DFT results

compound  case  method  remark  result
unsupported 8-cation-layer Hf$_{0.5}$Zr$_{0.5}$O$_{2}$ (110) slab cleaved from the monoclinic P21/c phase  Hf/Zr alternating plane by plane, after adsorption of 3 NH$_{3}$ per side per 38 Å² cell  one-shot HSE06 on r2SCAN+rVV10 orbitals and geometries  not checked against measurements  specific surface energy (mean of both faces, relative to the crystal and free NH3 at 0 K) 0.34 J/m2; E$_{form}$ from bulk monoclinic P21/c and free molecular NH$_{3}$ at 0 K 102.1 meV per cation; energy of the parent bulk crystal relative to the bulk monoclinic (P21/c) phase 0.1 meV per cation; integral adsorption energy per NH$_{3}$, starting from the uncovered film (negative for exothermic uptake) -0.875 eV
isolated slab with 6 metal-atom layers built from bulk antipolar Pbca HfO$_{2}$ in the (001) orientation  indexed with a = 10.0 Å, b = 5.2 Å, c = 5.0 Å, clean slab biaxially strained by -3%  LDA on r2SCAN+rVV10 geometries  not checked against measurements; it may have no barrier to the lower form; only metastable  specific surface energy (mean of both faces, relative to the equally strained crystal) 2.13 J/m2; E − E$_{bulk}$(monoclinic P21/c, unstrained) 623.9 meV per cation; absolute difference in E$_{vac}$ between the top and bottom surfaces 0.00 eV
free-standing (010) slab of nonpolar orthorhombic (Pbcn) ZrO$_{2}$ with 8 cation layers  hkl relative to a 5.0 Å × 5.6 Å × 5.2 Å cell, unpassivated  HSE06 on r2SCAN+rVV10 geometries  not checked against measurements; the Pbcn crystal isn't quite a minimum; it may have no barrier to the lower form; only metastable  specific surface energy (mean of both faces) 2.42 J/m2; E$_{rel}$ (reference: bulk monoclinic P21/c) 605.3 meV per cation
a free-standing (10-11) film of 6 cation layers cut from hexagonal (P-3m1) La2O3  indexed on a 3.9 × 3.9 × 6.1 Å cell, 2×1 cell, with 3 HF taken up on each face per 55 Å² cell  PBEsol on r2SCAN+rVV10 geometries  not checked against measurements  specific surface energy (mean of both faces, relative to the crystal and free HF at 0 K) -0.95 J/m2; ΔE vs. bulk hexagonal (P-3m1) plus isolated HF at 0 K -269.5 meV per cation; integral adsorption energy per HF, starting from the uncovered film (negative for exothermic uptake) -2.437 eV
substrate-free ultrathin film of anatase-type TiO$_{2}$ (parent space group I41/amd, (110) orientation, 12 cation layers)  HF coverage of 1 per 25 Å² on each side  one-shot HSE06 on r2SCAN+rVV10 orbitals and geometries  not checked against measurements  specific surface energy (mean of both faces, relative to the crystal and free HF at 0 K) 0.05 J/m2; integral adsorption energy per HF, starting from the uncovered film (negative for exothermic uptake) -1.857 eV